Computed values

Compound  Symmetry  Case  Theory  Frequency below which phonons contribute 50% of κ_L in 100 nm grains [cm⁻¹]  Frequency below which phonons contribute 90% of κ_L in 100 nm grains [cm⁻¹]
Cr5MgS8  I-4m2  at a temperature of 300 K  r2SCAN  80  197
AlF6LiPd  P-31c  at a temperature of 600 K  r2SCAN  73  158
BaSr2In6O12  P-6  at 300 K  r2SCAN  84  188
MgO5SiTi  Cc  at a temperature of 600 K  r2SCAN  101  473